Calculations on CsKSiSeS2 (space group C2/m, no. 12) with r2SCAN+rVV10 yield a distance to the next valence band of 0.03 eV.
Calculations on NH4RbSO4 (space group Pnma, no. 62) with r²SCAN yield a distance to the next valence band of 0.00 eV.
Calculations on Cs2HgS2 (space group Pbam) with r2SCAN+rVV10 yield a distance to the next valence band of 0.00 eV.
Calculations on K2Cr3O10 (space group P21/c, no. 14) with r²SCAN yield a distance to the next valence band of 0.00 eV.
With r2SCAN+rVV10, we obtain for Cs2Ag2BaCl6 (space group C2/m, no. 12) a distance to the next valence band of 0.09 eV.
Calculations on Ba3Al2F12 (space group Pnnm, no. 58) with r²SCAN yield a distance to the next valence band of 0.00 eV.
With r²SCAN, we obtain for AcMoO4Br (space group C2/m, no. 12) a distance to the next valence band of 0.41 eV.
Calculations on Ba6PdS5 (space group C2/m, no. 12) with r2SCAN+rVV10 yield a distance to the next valence band of 0.94 eV.
With r2SCAN+rVV10, we obtain for C12H11N3O5 (space group P21, no. 4) a distance to the next valence band of 0.00 eV.
With r2SCAN+rVV10, we obtain for C11H14BrNO2 (space group P-1, no. 2) a distance to the next valence band of 0.00 eV.
With r²SCAN, we obtain for SrYAgS3 (space group P21/m, no. 11) a distance to the next valence band of 0.32 eV.
Calculations on Rb4Au2SbP (space group Amm2, no. 38) with r2SCAN+rVV10 yield a distance to the next valence band of 0.68 eV.
With r2SCAN+rVV10, we obtain for CsBa2SnS4Cl (space group I4/mcm, no. 140) a distance to the next valence band of 0.00 eV.
With r²SCAN, we obtain for Mg3SbN (space group Pm-3m) a distance to the next valence band of 0.00 eV.
Calculations on RaSe3 (space group P-421m) with r2SCAN+rVV10 yield a distance to the next valence band of 0.00 eV.
With r²SCAN, we obtain for ordered Cd0.5Zn0.5S (space group Pmn21, no. 31) a distance to the next valence band of 0.06 eV.